- r-BN (R3m), neutral N vacancy, 32-atom cell, B-rich: SevenNet-0 (machine-learned potential) (remark: doubtful: it includes the strain energy of another functional's geometry) formation energy 4.2 eV
- ordered Mg₀.₂Zn₀.₈O (R3m), neutral Zn monovacancy (site 4 of 4), 30-atom cell, from the pure elements: PBEsol+D3(BJ) (remark: doubtful: it includes the strain energy of another functional's geometry) formation energy 6.2 eV
- CoPtCu₆ (P4/mmm), neutral Cu antisite on the Pt site, 32-atom cell, from the pure elements: GGA-PBE formation energy 0.5 eV
- Cu4O3 (I41/amd), neutral Cu vacancy (2-fold site), 28-atom cell, Cu-rich: r²SCAN (remark: doubtful: it includes the strain energy of another functional's geometry) formation energy 1.2 eV
- ordered Si₀.₅Ge₀.₅ (P1), neutral Ge monovacancy (site 2 of 4), 32-atom cell, Ge-rich: GGA-PBE formation energy 2.6 eV
- Li₃AlGa₂S₃Se₃ (Cm), neutral interstitial Al, 36-atom cell, from the pure elements: rev-vdW-DF2 (remark: doubtful: it includes the strain energy of another functional's geometry) formation energy 0.5 eV
- NbWSe₂Te₂ (P3m1), neutral Nb antisite on the W site, 24-atom cell, from the pure elements: revPBE (remark: doubtful: it includes the strain energy of another functional's geometry) formation energy -1.0 eV
- ZnSnAs₂ (P3m1), neutral interstitial Zn, 36-atom cell, from the pure elements: PET-OMat-S (machine-learned potential) formation energy 0.7 eV
- Ga₅AlP₆ (P3m1), neutral P monovacancy (site 5 of 6), 48-atom cell, from the pure elements: LDA (remark: doubtful: it includes the strain energy of another functional's geometry) formation energy 3.4 eV
- ScInGaN₃ (P3m1), neutral N monovacancy (next to 3 In and 3 Sc), 24-atom cell, from the pure elements: GGA-PBE (remark: doubtful: it includes the strain energy of another functional's geometry) formation energy 2.5 eV
- Y₂Sc₂Si₃ (P6̄m2), neutral Y monovacancy (3-fold site), 28-atom cell, from the pure elements: PET-OMAD-S (machine-learned potential) formation energy 3.2 eV
- BaCdPF (P4/nmm), neutral F monovacancy, 32-atom cell, from the pure elements: PBE+D3(BJ) (remark: doubtful: it includes the strain energy of another functional's geometry) formation energy 6.6 eV
- ordered Hf₀.₂₅Zr₀.₂₅Ti₀.₅O₂ (Cm), neutral O monovacancy (site 2 of 8), 36-atom cell, from the pure elements: SevenNet-l3i5+D3(BJ) (machine-learned potential) formation energy 5.5 eV
- rock salt HfN, neutral Hf monovacancy, 32-atom cell, Hf-rich: PET-OMat-S (machine-learned potential) formation energy 2.0 eV
- BaLaAlO₄ (I4mm), neutral O monovacancy (site 1 of 3), 35-atom cell, from the pure elements: GGA-PBEsol formation energy 6.3 eV
- InAlNSb (P3m1), neutral Al vacancy, 36-atom cell, from the pure elements: PET-MAD-S 1.6 (machine-learned potential) formation energy 1.9 eV